Computed values

1. Cd2OS [I-42d]: r2SCAN calculated density 5.59 g/cm³, energy above the lowest-energy combination of other phases 72 meV atom⁻¹, E_coh per atom 2.95 eV atom⁻¹
2. Ag3BeGaSnO6 [P-6c2], non-spin-polarized: r2SCAN calculated density 7.16 g/cm³, E_coh per atom 4.30 eV atom⁻¹